First-principles data

PBEsol predicts that NbAl [P-6m2] has a density of 5.884 g/cm³, a mean distance to the nearest neighbour of 2.852 Å, a lattice constant a of 2.912 Å, a lattice constant c of 4.606 Å and a mean distance from the Nb site to its 12 nearest neighbours of 2.882 Å.